Calculated properties

formula, symmetry, method, calculated bandgap energy [eV]
monoclinic BaPoO₃, P2₁/m, DFT-HSE06, 2.34
cubic BaGeF₆, Fm3̄m, DFT-HSE06, 8.67
YBi3Ti3O12, Pc, DFT-HSE06, 3.88
orthorhombic zirconium tantalum carbide (ZrTaC), Pmmn, DFT-r2SCAN, 0.00
rhombohedral rubidium strontium copper chloride (RbSr₃Cu₄Cl₁₂), R32, r2SCAN+U+rVV10, 0.00
monoclinic lanthanum bismuth iron oxide (LaBi₃Fe₄O₁₂), Pm, DFT-HSE06, 3.10
tetragonal indium tin sulfide (In₂SnS), I4̄2d, DFT-HSE06, 0.26
monoclinic SrAg₂GeSe₂S₂, C2, DFT-HSE06, 1.07
Ba2GaSnN, P21/m, r2SCAN+rVV10, 0.00
orthorhombic barium zinc bismuth arsenide (Ba₂ZnBiAs), Cmc2₁, DFT-HSE06, 0.14
CuGa2AsTe2, I-4m2, DFT-HSE06, 0.94
triclinic potassium manganese tin chloride (K₂MnSnCl₆), P1̄, DFT-HSE06, 3.73
YPS, Pnma, DFT-HSE06, 0.90
CeBiCl6, C2/m, r2SCAN+rVV10, 1.05
Cr3Co2Ga2, R3m, DFT-r2SCAN, 0.00
triclinic C₂₂H₂₆Br₂CuN₂O₄, P1̄, DFT-HSE06, 3.21
K2Y2NpSe6, C2/m, DFT-HSE06, 2.47
cubic Ca₆Sn₂NCl, Fm3̄m, r2SCAN+rVV10, 0.29
trigonal rubidium lead tin chloride (Rb₃PbSn₂Cl₉), P3̄m1, DFT-HSE06, 1.67
trigonal rubidium lithium osmium bromide (RbLiOsBr₆), P312, DFT-HSE06, 1.43
monoclinic sodium thallium indium bromide (NaTlIn₂Br₄), P2/m, DFT-HSE06, 1.87
rhombohedral nickel rhodium telluride (NiRhTe₆), R3̄, DFT-r2SCAN, 0.00
CuHgPdO4, Imma, DFT-HSE06, 1.72
orthorhombic Mn(HF₂)₂, Fddd, DFT-HSE06, 6.54